According to GGA-PBEsol, La4IrIn3 intermetallic (#25) has a volume of 29 Å³ per atom.
At the optB88-vdW level, ScTiIr2 intermetallic (#65) shows a density of electronic states g(E) within roughly 0.2 eV on either side of the Fermi level of 0.668 states/eV per atom and a Fermi-surface average of v_F of 4.183 10⁵ m/s.
At the r2SCAN+D3(BJ)-ATM+SOC level, Rb2KAu3Bi2 intermetallic (#166) (at p = 2 GPa) shows a volume of 30 Å³ per atom.
At the HSEsol level, the ruthenium cobalt lead oxide RuCoPbO6 (#149) (at p = 2 GPa) shows a magnetic moment of 0.3 μB/atom.
According to r2SCAN+D4, InAl3Sb4 (Pmm2) (+1.6% uniaxial strain along [100]) has a volume of 31 Å³ per atom.
According to SevenNet-l3i5 (machine-learned potential), antiperovskite Lu3AlC has a volume of 21 Å³ per atom.
At the HSE06 hybrid DFT level, InAl2NAs2 (P3m1) shows a theoretical electronic band gap of 0.0 eV.
At the WC level, MAX-phase Ta2GaC shows a ΔH_f of -0.6 eV atom⁻¹.
According to HSE12+SOC, the niobium zirconium nitride NbZrN (#129) has a volume of 15 Å³ per atom.
According to GGA-PBEsol, the barium yttrium sulfide BaY2S3 (#164) has a compression modulus of 80 GPa.
According to MACE-MPA-0 (machine-learned potential), MgCu2SiOTe3 (#8) has a compression modulus of 37 GPa.
At the GGA-PBEsol level, Nb2Ru intermetallic (#164) (at p = 8 GPa) shows a minimum optical phonon frequency ω_min at the Γ point (imaginary modes negative) of 174.3 cm-1.